Simulation summary

| Crystal | Symmetry | System | Theory | Remark | Result |
|---|---|---|---|---|---|
| tetragonal (P42/nmc) Hf0.5Zr0.5O2 with Y on 6.25% of the cation sites and P on 6.25% of the cation sites | - | stress-free, one quasi-random Hf14Zr14Y2P2O64 cell | r2SCAN+rVV10 | the tetragonal cell is distorted, and is tetragonal only on average | mean Z* of Y 3.99 e; mean Z* of Hf 5.26 e; mean Z* of Zr 5.33 e; mean Z* of P 4.04 e; mean Z* of O -2.57 e |
| the reaction HCOOH* → CHOH* + O* on Mo(321) precovered with 3.6 N(CH3)2 per nm² | - | 1.11 nm² cell | r2SCAN+rVV10//rev-vdW-DF2 | the same calculation in rev-vdW-DF2 missed its lab check on clean surfaces' barriers; an adsorbed state may be short-lived | ETS − E(separately adsorbed products) 1.49 eV |
| non-crystalline Ga-Zn oxide of metal composition Ga:Zn = 1:1 | - | O atom (bonded to 2 Ga and 1 Zn; 2.86 Å from the defect) at an O vacancy holding one H (charge -1; as H on metal; the missing O was bonded to 2 Ga and 1 Zn; nearest metals Ga at 1.2 Å, Ga at 1.7 Å, Zn at 2.7 Å, Ga at 3.5 Å and Zn at 3.6 Å) | LAK on r2SCAN geometries | such values missed their lab check; a learned potential made the glass; metals trap two of the electrons | NQCC C_Q for ¹⁷O -3.93 MHz |
| the reaction chd* → cyclo[CH2CHCHCHCHCH]* + H* on Ru(0001) precovered with 1.9 (MeCp) per nm² | - | 1.59 nm² cell, chd: 1,3-cyclohexadiene | r2SCAN+rVV10//rev-vdW-DF2 | the same calculation in rev-vdW-DF2 missed its lab check on clean surfaces' barriers | activation barrier relative to the adsorbed reactant 0.20 eV |
| amorphous multicomponent oxide with In, Ga and Zn cations in a mole ratio of 5:1:6 | - | O atom (bonded to 2 In and 2 Zn; 3.42 Å from the defect) at an O vacancy with one H 3.3 Å away (charge -1; as H on metal; the missing O was bonded to 2 In and 2 Zn; the metals nearest to the vacant site are In at 1.6 Å, Zn at 1.8 Å, Zn at 2.0 Å, Zn at 2.3 Å and Zn at 3.6 Å) | r2SCAN | not checked against measurements; a learned potential made the glass; it may ionize in a larger cell; metals trap two of the electrons, and in HSE06 such forms are almost never as stable as charge +1; without the cell's charged background, about 0.2 eV higher per unit of positive charge; with the core hole its sign may differ | O 1s XPS binding energy shift (initial-state approximation) referenced to the mean of all O sites in the defect-free film 0.68 eV; O 1s BE shift (initial state only, same atom, defective minus pristine) 0.27 eV |
| β-Si3N4(0001) terminated with 6.0 NH2 and 6.0 NH groups per nm² | - | reaction N-SiH2(NEt2)* + NH2 → N-SiH2(NEtCHMe)* + NH3 (hydrogen abstraction by a radical; following N-H* + SiH2(NEt2)2 → N-SiH2(NEt2)* + HNEt2; the grafted Si is bonded to one NH of the surface), 1.50 nm² cell | r2SCAN+rVV10 | so low a frequency is only rough | lower bound for the imaginary frequency ν‡ at the saddle point 178 1/cm |
| α-cristobalite SiO2(101) with 4.9 single silanols per nm² | - | band of the Si-O stretch of OH bonded to Si (mixed with the bend of OH bonded to Si; motion of the slab's own bonds; 5 modes per cell) at the reacting site before the step O-H* + Hf(NEtMe)4 → O-Hf(NEtMe)3* + HNEtMe, 1.6 nm² cell | r2SCAN+rVV10 | such values missed their lab check in r2SCAN+rVV10 | lowest harmonic frequency in the band 891 1/cm; harmonic vibrational frequency of the band's highest mode 957 1/cm |
| elemental silicon | - | interstitial chlorine atom, charge 0, spin 1/2, about C2 symmetry, nucleus: Si with 4 Si at 2.36 Å, 5.04 Å from the atom with the most spin, mean of 2 alike | PBEsol on HSE06 geometries | the cell is far too small for this state; sensitive to the k-mesh; rough, as it's sensitive to the k-mesh; the isotropic part lacks core polarization | ²⁹Si a_iso -14.4 MHz; anisotropic ²⁹Si hyperfine constant b (A∥ = a + 2b) -0.19 MHz |
| the product complex of the gas-phase ligand exchange Co(acac)2 + BCl3 → Co(acac)Cl + BCl2OC(CH3)(CHC(CH3)(O)) | - | quartet; acac: acetylacetonate | r2SCAN-D4//ωB97X-D3(BJ) | not checked against measurements | enthalpy at 298 K with respect to the infinitely separated reactants -142.7 kJ/mol |
| transition state for P diffusion into Cu(100) | - | 1.7 P atoms/nm², between its most stable site on the surface and that 2.15 to 4.3 Å deep | rev-vdW-DF2 | the saddle leads to a state with a displaced host atom | lower frequency of the two P modes orthogonal to the reaction coordinate in a rigid host 397 1/cm; frequency ν of the stiffer of the two P vibrations perpendicular to the diffusion path, host held fixed 399 1/cm |
| 4H-carborundum | P63mc | gallium on the silicon site next to a carbon vacancy, 4H polytype, charge 0, spin 1/2, on the hexagonal site of Si and the quasi-cubic site of C, about Cs symmetry, nucleus: C with 4 Si at 1.88 to 1.91 Å, 1.89 Å from the atom with the most spin | PBEsol on HSE06 geometries | - | ¹³C Fermi contact term a 25.1 MHz; b(¹³C) (where A∥ = a + 2b) 2.14 MHz; Voronoi spin population of the atom 0.027 electrons |
| Li-substituted CdTe (F-43m, 6.25% Li occupancy on the Cd site, 9.0×10²⁰ cm⁻³) | - | periodic array of neutral dopants, at the undoped r2SCAN+rVV10 lattice | r2SCAN | not checked against measurements | spin–orbit coupling (SOC) contribution to the depth of EF below the valence band top for the pure host with rigid bands at the same hole density 0.146 eV |
| hafnium zirconate | Pc | aluminum on the zirconium site next to an interstitial hydrogen atom, polar orthorhombic phase, Hf and Zr in alternate (001) planes, charge +1, spin 1/2, about C1 symmetry, nucleus: O with 1 H at 0.98 Å, 1 Al at 1.93 Å, 1 Hf at 2.37 Å and 1 Zr at 2.61 Å, 2.76 Å from the atom with the most spin | HSE06 | a lower, rearranged state exists | principal component of A(¹⁷O) with the smallest absolute value -2.17 MHz; ¹⁷O principal hyperfine coupling constant (middle by magnitude) -2.23 MHz; principal component of A(¹⁷O) with the largest absolute value -12.9 MHz; core-polarization contribution to the ¹⁷O isotropic hyperfine coupling constant 2.70 MHz |
| MoP | P-6m2 | WC-type structure, in shear on (10-10) along [-12-10], other stresses relaxed | RPBE | the same calculation in r2SCAN missed its lab check | ideal shear strength (ISS) taken as the first peak in true stress 14.5 GPa |
| HfO2 (polar orthorhombic, No. 29) doped with La and P on 6.25% and 6.25% of the cation sites respectively | - | stress-free, one quasi-random Hf28La2P2O64 cell | r2SCAN+rVV10 | not checked against measurements; the polar phase is strongly distorted | cell length a 5.278 Å; unit-cell edge b 5.078 Å; unit-cell parameter c 5.120 Å |
| Si–O bond cleavage in the silicon oxynitride cluster model Si(OH)3-OSi(NH2)3 by OH⁻ in aqueous solution | - | 3 further explicit waters, etchant at 1 mol/L, associative path | ωB97M-V/SMD//B3LYP-D4 | this method missed its lab check | gas-phase electronic term ΔE‡_gas of the Gibbs energy of activation at 25 °C 15.6 kJ/mol; continuum solvation contribution to ΔG‡ at 25 °C 45.9 kJ/mol; zero-point energy contribution to the Gibbs free energy of activation at 25 °C -6.3 kJ/mol; thermal enthalpy component of the free energy barrier at 25 °C -0.5 kJ/mol; entropy correction (-TΔS) to the Gibbs activation energy at 25 °C 1.5 kJ/mol |
| cubic Y2O3 | Ia-3 | N on O's site, net spin 2 μB at charge +3 and 1 μB at charge +2 | HISS | it has rearranged away from the named sites; one charge is never the lowest (negative U); the host also self-traps holes; such barriers missed their lab check, and real ones can be far lower | classical hole-capture energy barrier from the crossing of the configuration-coordinate curves, initial charge +2 0.01 eV; activation barrier for capture of a hole at charge +2, Marcus model 0.01 eV |
| the product complex of the gas-phase ligand exchange RhCl3 + In(CH3)3 → Rh(CH3)Cl2 + In(CH3)2Cl | - | singlet | ωB97X-D3(BJ) | - | Rh···In separation in the additional bonding contact between the reactants 2.85 Å; Rh-In MBO (additional reactant–reactant bond) 0.14; Rh···C separation in the additional bonding contact between the reactants 2.04 Å; Rh-C MBO (additional reactant–reactant bond) 1.04; Cl···In separation in the additional bonding contact between the reactants 2.43 Å; Cl-In MBO (additional reactant–reactant bond) 0.50 |
| bare tetragonal SrTiO3(001), SrO-ended | - | ordered monolayer of the amine C10H6F17N (R-NH2 → RNH2*, R = 1H,1H,2H,2H-perfluorodecyl), 1.65 molecules per nm², 1 per cell | BEEF-vdW on rev-vdW-DF2 geometries | this kind of calculation missed its lab check; such changes were mostly too negative | coating-induced vacuum level shift without band bending 0.08 eV |
| non-crystalline In-Ga oxide of metal composition In:Ga = 1:5 | - | O atom (bonded to 1 In and 2 Ga; 3.01 Å from the defect) at interstitial H (charge -1; as H on metal; nearest metals Ga at 1.6 Å, Ga at 1.9 Å, Ga at 2.6 Å, Ga at 2.9 Å and Ga at 3.0 Å) | r2SCAN | not checked against measurements; a learned potential made the glass; usually not the lowest form at this charge; without the cell's charged background, about 0.2 eV higher per unit of positive charge; with the core hole its sign may differ | O 1s XPS binding energy shift (initial-state approximation) referenced to the mean of all O sites in the defect-free film 0.12 eV; O 1s BE shift (initial state only, same atom, defective minus pristine) -0.14 eV |
| fragmentation of surface-bound Al(CH3)2Cl into Al(CH3)Cl and CH3 adsorbates on Al-terminated Al3Ta(110) after preadsorption of 8.6 × 10¹⁴ Cl atoms/cm² | - | 1.4 nm² cell | harmonic transition-state theory on optB88-vdW//rev-vdW-DF2 | the same calculation in rev-vdW-DF2 missed its lab check on clean surfaces' barriers; the layer has a lower arrangement that the search missed; the surface itself rearranges; may include a further rebuilding of the surface; no saddle, and the path may rise further; may be too fast, as any rise to the separated fragments isn't counted | log10 of the reactive sticking coefficient at 300 °C, neglecting site blocking by the layer -14.7 |
| reaction SiH3Cl* → SiH3* + Cl* on Si-terminated IrSi(011) (axes b < a < c) precovered with 8.9 Cl per nm² | - | 1.57 nm² cell | rev-vdW-DF2 | the layer rearranges into a higher form than its reference, and a lower one may exist | Si-Cl bond length in the transition state (breaking bond) 2.42 Å; magnitude of the TS imaginary frequency with the slab atoms held fixed 224 1/cm; Bader charge on the adsorbate in the transition state (net) 0.02 e; ZPE correction to Ea,fwd -0.04 eV |
| GeH(OH)2-SiH3 + H2SO5 reaction in water (Ge–Si bond oxidation, cluster model of SiGe) | - | 3 further explicit waters, etchant at 1 mol/L, its parts already together, multistep oxidation | r2SCAN-D4/SMD//B3LYP-D4 | this method missed its lab check | Gibbs energy change ΔG for forming the prereaction complex from the separated reactants at 25 °C -3.6 kJ/mol; free energy of TS1 with respect to the isolated reactants at 25 °C (Si–O formation with 2 H transfers) 59.0 kJ/mol; Gibbs free energy of the first intermediate (bond intact) relative to the separated reactants at 25 °C 59.9 kJ/mol; G_rel of transition state 2 (H transfer and Ge–Si bond rupture, 25 °C, zero at the isolated reactants) 66.2 kJ/mol; free-energy change at 25 °C from the separated reactants to the second intermediate (in which the bond is broken and the site left vacant) 15.5 kJ/mol; Gibbs energy of the third transition state relative to the separated reactants (Ge-O forms, O-O breaks and 3 H transfers, 25 °C) 27.1 kJ/mol |
| N2H4(a) → NH2NH(a) + H(a) on Ir(111) precovered with 1.9 hexafluoroacetylacetonato ligands/nm² | - | 1.61 nm² cell, hfac: hexafluoroacetylacetonate | RPBE//rev-vdW-DF2 | the barrier may be too high, as the path starts above the reactants' lowest state; any barrier to entering the layer is left out | saddle-point energy with respect to the gaseous reactant 0.09 eV |
| a-In-Al-Zn-O (In:Al:Zn = 3:1:2) containing an H_i defect | - | mean over samples, Fermi level at the conduction band minimum, against ½H2 | HSE06 | a learned potential made the glass; the activation energy is too high, to judge by measurements on In-Ga-Zn oxides | E_form,min + E_mig (long-range), charge +1 0.23 eV |
| H interstitial in amorphous In-Ga-O (In:Ga = 2:1) | - | 180-atom sample no. 7, Fermi level at the conduction band minimum, against ½H2 | HSE06 (relaxed in HSE06) | a learned potential made the glass; not checked against measurements | energy of formation at the most favourable site as a hydroxyl group with two neighbouring trapped electrons (charge -1) 0.55 eV |
| clean p(2×2)-reconstructed Si0.5Ge0.5(100) surface with asymmetric dimers | - | surface Si atom (bonded to Si and Ge, and to O of the adsorbate; 0.7 Å below the adsorbate-free surface's top heavy atom) beside adsorbed atomic O, coverage 0.82 per nm² | r2SCAN on r2SCAN+rVV10 geometries | one random arrangement of the alloy; a bond of the surface opens | Q_Bader of Si (ground state) 0.77 e |
| Zr(CH3NCH2)(N(CH3)2) adsorbed on Al-terminated D023-ZrAl3(110) | - | - | rev-vdW-DF2 | - | Bader net charge Q_ads -0.95 e; ΔΦ upon adsorption (1 adsorbate per 1.47 nm²) -0.89 eV; largest harmonic frequency of the adsorbed species 2995 1/cm |
| aqueous reaction Si(OH)3-NH2 + HF2⁻ (Si–N scission, SiN_x cluster model) | - | 2 further explicit waters, etchant at 1 mol/L, associative path | ωB97M-V/SMD//B3LYP-D4 | this method missed its lab check; ωB97M-V's Si-N barriers are far below those from measured etch rates | largest free energy barrier at 25 °C measured from the reactants or any preceding minimum 39.4 kJ/mol; log10 of the pseudo-first-order Eyring rate constant per bond in s⁻¹ at 25 °C and 1 mol/L etchant 5.9; per-bond log_10(k_TST/L mol⁻¹ s⁻¹) at 25 °C in the dilute limit 5.9 |
| MoO2Br2 on a tetragonal MoSi2(110) surface terminated by both Mo and Si atoms | - | - | rev-vdW-DF2 | - | maximum Mo–O bond distance in the adsorbate 1.91 Å |
| the reaction Si3H8* → SiH3SiH2* + SiH3* on Ru/Si-terminated CsCl-type RuSi(110) precovered with 14.4 Si per nm² | - | 0.97 nm² cell | harmonic transition-state theory on rev-vdW-DF2 | this method missed its lab check on clean surfaces' barriers; the surface itself rearranges | log10 of the reverse rate constant in s⁻¹ at 300 °C, per site at unit coverages -2.3 |
| non-crystalline Ga-Zn oxide of metal composition Ga:Zn = 5:1 | - | Ga atom (neighbours O at 1.88, 1.92, 1.93, 1.94 and 1.97 Å; nearest metal Ga at 2.79 Å; 2.29 Å from the defect) at interstitial H (charge +1; as a hydroxyl; nearest metals Ga at 2.3 Å, Ga at 2.3 Å, Ga at 2.5 Å, Ga at 3.3 Å and Ga at 3.3 Å) | r2SCAN | not checked against measurements; a learned potential made the glass; without the cell's charged background, about 0.2 eV higher per unit of positive charge; with the core hole its sign may differ | Ga 1s XPS binding energy shift (initial-state approximation) referenced to the mean of all Ga sites in the defect-free film 0.27 eV; Ga 1s BE shift (initial state only, same atom, defective minus pristine) 0.40 eV |